Calculated properties

siloxane-terminated α-quartz SiO2(0001), bare, etch step (*O)SiF3 + HCl(g) → *OH + SiClF3(g) (HCl breaking the last Si-O back bond; once the site has reacted with 3 HF), in-plane cell area of 1.44 nm² by rev-vdW-DF2//r2SCAN+rVV10 (remark: not checked against measurements) => E_ads = E(surface + reactant) − E(surface) − E(reactant) -0.22 eV, overall reaction energy (isolated reactants to isolated products) 0.24 eV, energy of the separated products relative to the separated reactants for the best site found 0.18 eV, adsorbed product complex energy with respect to the isolated reactants -0.03 eV, desorption energy of the gas-phase product 0.27 eV